PBEsol gives CrMn3S6 (space group R-3) a DOS within ~0.4 eV of EF of 0.575 states/eV per atom, a spin polarization around the Fermi energy of -15.07 % and a largest local magnetic moment (spin contribution) of 2.323 μB.